{"compound": "RbZnSbCl6", "space_group": "P312", "method": "r²SCAN+rVV10", "electron effective mass for density of states calculations [m_e]": 1.8, "effective DOS Nc (T = 300 K) [cm^-3]": 5.9e+19, "energy distance from the lowest conduction band to the next [eV]": 0.19, "effective mass of holes [m_e]": 22, "valence-band density-of-states effective mass [m_e]": 26, "effective valence band density of states (300 K) [cm^-3]": 3.3e+21}
{"compound": "LaNiCuSn2", "space_group": "P4/nmm", "method": "DFT-r2SCAN", "average Bader charge of La [e]": 1.52, "average Bader charge of Ni [e]": -0.53, "average Bader charge of Cu [e]": -0.49, "average Bader charge of Sn [e]": -0.25}
{"compound": "Ti2CrRh9", "space_group": "P4/mmm", "method": "DFT-r2SCAN", "average Bader volume of Ti [Å³]": 8.9, "average Bader volume of Cr [Å³]": 9.6, "average Bader volume of Rh [Å³]": 15.4}
{"compound": "YPdIn6", "space_group": "P4/mmm", "method": "DFT-r2SCAN", "Y 4d partial density of states at the Fermi level per eV per Y atom": 0.58, "Pd 4d partial density of states at the Fermi level per eV per Pd atom": 0.14, "In 5s partial density of states at the Fermi level per eV per In atom": 0.085, "In 5p partial density of states at the Fermi level per eV per In atom": 0.16}